Computed values

formula	space group	system	theory	remark	result	expt.
TaMn2S6	C2/m	no spin	MS-PBEl	-	density of states within about 0.4 eV of the Fermi level 0.893 states/eV per atom	-
Al$_{4}$In$_{2}$As$_{3}$P$_{3}$	P3m1	(0001) plane strained biaxially by +1.5%	DFT (r2SCAN)	-	mean electron mass 0.37 electron masses	-
LiBa$_{2}$O$_{2}$F	R$\bar{3}$m	-	DD-r²SCANH	-	theoretical band gap 5.8 eV	-
PdUSb$_{2}$	P4/nmm	-	DFT (LDA)	not the ground state	energy of formation -0.4 eV per atom	-
C$_{7}$H$_{6}$N$_{2}$	P2$_{1}$	-	r²SCAN+D3(BJ)	-	mean electron mass 2.79 electron masses	-
Cd$_{2}$Li$_{2}$TlRbTe$_{4}$	C222	-	hybrid DFT (HSE06)	doubtful	hole mass (harmonic mean over directions) 0.551 m_e	-
Cd$_{2}$SiTe$_{4}$	I$\bar{4}$2m	-	DD-r²SCANH	-	theoretical band gap 2.4 eV	-
AlMn$_{3}$Ta$_{2}$	Cmmm	(001) plane strained biaxially by -1.2%	MACE-MPA-0 (machine-learned potential)	-	volume 14 Å³ per atom	-
SnMo$_{5}$	Cmmm	-	SOGGA	-	theoretical band gap 0.0 eV	-
Hg$_{3}$Zn$_{4}$Se$_{3}$Te$_{4}$	R3m	-	SG4	-	theoretical band gap 0.0 eV	-
PtVS$_{3}$Se	P3m1	collinear AFM, moments changing sign from one (0001) plane to the next	r²SCAN+D3(BJ)	-	volume 19 Å³ per atom	-
In$_{2}$Rh	Fm$\bar{3}$m	-	PET-OMat-S (machine-learned potential)	-	shear modulus (Hill average) 28.47 GPa; Young's modulus (Hill average) 77.36 GPa; elastic constant C11 128.9 GPa; elastic constant C12 72.07 GPa; elastic constant C44 28.50 GPa; Poisson's ratio (Hill average) 0.358	-
CuNiSrSi	P6$_{3}$mc	under uniaxial strain of +1.6% in the [11$\bar{2}$0] direction	DFT-PBEsol	-	density of states within about 0.2 eV of the Fermi level 0.455 states/eV per atom; energy relative to the unstrained cell 2.020 meV/atom; uniaxial stress, positive in tension 2.347 GPa	-
CaMgGe2P4	I-4	on the lattice of CaMgSi2P4	r²SCAN+D3(BJ)	-	theoretical smallest direct gap 1.236 eV	-
Cd$_{4}$MgS$_{4}$Te	R3m	under uniaxial strain of -1.2% in the [0001] direction	DFT-PBEsol	-	volume 26 Å³ per atom	-
Rb3KZn2Pb2	Pm, #6	under biaxial strain of -2.25% in the (001) plane	GLLB-SC	-	mean electron mass 0.53 electron masses	-
SnGaY	P6/mmm	-	SevenNet-0 (machine-learned potential)	doubtful: it relaxed to a cell whose proportions differ from the given one's by over 8%	energy of formation -0.4 eV per atom	-
Ti$_{2}$I$_{3}$Br$_{3}$	Amm2	-	rev-vdW-DF2	-	density of states within about 0.2 eV of the Fermi level 0.777 states/eV per atom	-
Li2HgSiS2Se2	Fmm2	-	DFT (LDA)	-	energy of formation -0.8 eV per atom	-
CaO$_{2}$	Pna2$_{1}$	-	DFT (r2SCAN)	-	energy of formation -2.2 eV per atom	CaO2 (tetragonal, I4/mmm): formation enthalpy -659 kJ/mol
O3-type CoNaO$_{2}$	-	under uniaxial strain of -0.5% in the [1$\bar{1}$00] direction	DFT-PBEsol	-	energy relative to the unstrained cell 0.225 meV/atom; uniaxial stress, positive in tension -1.401 GPa	-
SnMgCl$_{6}$	P312	-	WC	-	volume 23 Å³ per atom	-
Ga$_{2}$Li$_{2}$SiS$_{6}$	Cc	-	hybrid DFT (HSE06)	-	mean distance from the Ga site to its 4 nearest neighbours 2.306 Å	-
In$_{2}$Sc$_{3}$N$_{5}$	Immm	-	HSEsol	-	theoretical band gap 2.0 eV	-